{"formula": "VMoS4", "sg": "Amm2, No. 38", "case": "in the unit cell of WMoS4", "xc": "r2SCAN+D3(BJ)", "density of states within about 0.2 eV of the Fermi energy [states/eV per atom]": 0.461}